Task: estimate the r²SCAN+rVV10 result for co-substituted antipolar Pbca-ZrO₂ with Sc at a cation fraction of 12.5% and F at an anion fraction of 6.25% (stress-free, Zr₂₈Sc₄O₆₀F₄ SQS supercell, one configuration).
Answer: average effective coordination number of F 2.9 and average bond length of F 2.220 Å

Q: What does r²SCAN+rVV10 give for yttrium- and fluorine-doped tetragonal HfO₂ (space group P42/nmc) with Y on 3.12% of the cation sites and F on 1.56% of the anion sites (stress-free, Hf₃₁YO₆₃F SQS supercell, one configuration)?
A: The average effective coordination number of F is 3.2 and the average bond length of F is 2.244 Å.

Task: estimate the r²SCAN+rVV10 result for lanthanum- and fluorine-doped tetragonal ZrO₂ (space group P42/nmc) with La on 6.25% of the cation sites and F on 3.12% of the anion sites (stress-free, Zr₃₀La₂O₆₂F₂ SQS supercell, one configuration).
Answer: average effective coordination number of F 2.7 and average bond length of F 2.221 Å

Task: estimate the r²SCAN+rVV10 result for ZrO₂ in the monoclinic P21/c phase, La substituting on 3.12% of cation sites and F on 1.56% of anion sites (stress-free, Zr₃₁LaO₆₃F SQS supercell, one configuration).
Answer: average effective coordination number of F 2.7 and average bond length of F 2.234 Å